Calculated properties

Task: estimate the DFT-PBEsol result for Fe2Ni3Ge (P-3m1).
Answer: density of states within about 0.4 eV of the Fermi energy 0.852 states/eV per atom, spin polarization near the Fermi level -38.87 % and largest atomic spin magnetic moment 2.661 μ_B

Q: What does DFT-PBEsol give for AgGaSe2 (Cm)?
A: The density of states within about 0.4 eV of the Fermi energy is 0.216 states/eV per atom and the energy per atom referenced to the I-42d atomic arrangement is 116.8 meV per atom.

Task: estimate the HSE06+D3(BJ) result for HfZr3STe7 (P3m1) (at 1.5 GPa).
Answer: density of states within about 0.4 eV of the Fermi energy 0.182 states/eV per atom

Task: estimate the v2-sregTM result for Pt5S3Se6Te (P3m1) (+2.25% biaxial strain in the (0001) plane, other dimensions held).
Answer: density of states within about 0.4 eV of the Fermi energy 0.266 states/eV per atom

Task: estimate the AM05 result for NpNi2Si2 (I4/mmm) (+1.5% biaxial strain in the (110) plane).
Answer: density of states within about 0.4 eV of the Fermi energy 2.156 states/eV per atom, spin polarization near the Fermi level 24.32 % and largest atomic spin magnetic moment 3.315 μ_B

Task: estimate the SCAN result for HfZr2Mn3 (P-3m1) (spins ferromagnetic) (remark: doubtful: the average over energy may be far from the value at the Fermi level itself, and can even change the other way).
Answer: density of states within about 0.4 eV of the Fermi energy 1.328 states/eV per atom

Q: What does DFT (r2SCAN) give for RuCo2CuRh2Al6 (Pmm2)?
A: The density of states within about 0.4 eV of the Fermi energy is 0.364 states/eV per atom.

Q: What does DFT-PBEsol give for Cu2CdGeS2Te2 (Ama2) (+1.6% biaxial strain in the (100) plane)?
A: The density of states within about 0.4 eV of the Fermi energy is 0.197 states/eV per atom, the energy relative to the unstrained structure is 3.911 meV per atom and the half-trace of the in-plane stress tensor (compression negative) is 1.620 GPa.